Computed values

Within PBEsol+DMFT, Zr3Rh2PdAl3 (P31m) is found to have a largest lasting moment of a d shell in the paramagnet of 0.040 μB and a largest instantaneous moment of a d shell of 1.227 μB.
Within PBEsol+DMFT, Ca3FeO4 (Pm-3m) is found to have a largest lasting moment of a d shell in the paramagnet of 3.890 μB and a largest instantaneous moment of a d shell of 3.905 μB.
Fe5Co (P4/mmm) was studied in PBEsol+DMFT, where its largest lasting moment of a d shell in the paramagnet equals 1.975 μB and its largest instantaneous moment of a d shell equals 2.432 μB.
Within PBEsol+DMFT, the (100) face of RhCoBaGe2 (I-4m2) (thickness t = 6.1 Å) is found to have a largest lasting moment of a d shell in the paramagnet of 0.336 μB, a largest instantaneous moment of a d shell of 1.452 μB and a mass enhancement of the quasiparticles of 1.309.
The (101) surface of NbCrN (P4/nmm) (5.5 Å film) was studied in PBEsol+DMFT, where its largest lasting moment of a d shell in the paramagnet equals 0.889 μB, its largest instantaneous moment of a d shell equals 2.345 μB and its mass enhancement of the quasiparticles equals 1.477.
PtNi6Ge (P-6m2) was studied in PBEsol+DMFT, where its largest lasting moment of a d shell in the paramagnet equals 0.217 μB and its largest instantaneous moment of a d shell equals 1.030 μB.
Within PBEsol+DMFT, Y_{Ca} in pyrochlore calcium pyroniobate (substitution level 1/8) is found to have a largest lasting moment of a d shell in the paramagnet of 0.208 μB and a largest instantaneous moment of a d shell of 1.368 μB.
Be substituting for Si in Co2AlSi2 (P-3m1) (16.7% Be) was studied in PBEsol+DMFT, where its largest lasting moment of a d shell in the paramagnet equals 0.094 μB and its largest instantaneous moment of a d shell equals 1.299 μB.
PdCo2Ni (P3m1) was studied in PBEsol+DMFT, where its largest lasting moment of a d shell in the paramagnet equals 1.111 μB, its largest instantaneous moment of a d shell equals 1.736 μB and its mass enhancement of the quasiparticles equals 2.492.
Co_{Zn} in ilmenite-type zinc metastannate (doped with 12.5% cobalt) was studied in PBEsol+DMFT, where its largest lasting moment of a d shell in the paramagnet equals 2.888 μB and its largest instantaneous moment of a d shell equals 2.909 μB.
Within PBEsol+DMFT, Mo_{Fe} in Co7Fe (Fm-3m) (substitution level 1/4) is found to have a largest lasting moment of a d shell in the paramagnet of 2.150 μB and a largest instantaneous moment of a d shell of 2.546 μB.
Within PBEsol+DMFT, chromium phosphide (P-6m2) is found to have a largest lasting moment of a d shell in the paramagnet of 0.191 μB and a largest instantaneous moment of a d shell of 1.861 μB.
The (11-20) surface of RuO3 (P6322) (9.4 Å film) was studied in PBEsol+DMFT, where its largest lasting moment of a d shell in the paramagnet equals 0.188 μB, its largest instantaneous moment of a d shell equals 1.676 μB and its mass enhancement of the quasiparticles equals 1.139.
Within PBEsol+DMFT, W_{Sc} in CsCl-type CoSc (substitution level 1/16) is found to have a largest lasting moment of a d shell in the paramagnet of 0.263 μB and a largest instantaneous moment of a d shell of 1.397 μB.
Within PBEsol+DMFT, Cu2NiPd3 (P4/mmm) is found to have a largest lasting moment of a d shell in the paramagnet of 0.897 μB and a largest instantaneous moment of a d shell of 1.060 μB.
RhGeO4 (Cmmm) was studied in PBEsol+DMFT, where its largest lasting moment of a d shell in the paramagnet equals 0.427 μB, its largest instantaneous moment of a d shell equals 1.358 μB and its mass enhancement of the quasiparticles equals 1.617.